Formula  System  Functional  Mean d(Ce–O_CO) [angstrom]  Mean Ce–O(H2O) bond length [angstrom]  Number of hydrogen bonds donated to outer-sphere water molecules  Number of H-bonds accepted by the solute from the outer waters
aqueous species Ce(C₅HF₆O₂)(H₂O)₆²⁺  square antiprismatic, doublet, ligand bound by 2 carbonyl O; ligand, in any protonation state: hexafluoroacetylacetonate  B3LYP-D4/C-PCM with 12 explicit outer waters  2.492  2.571  11  2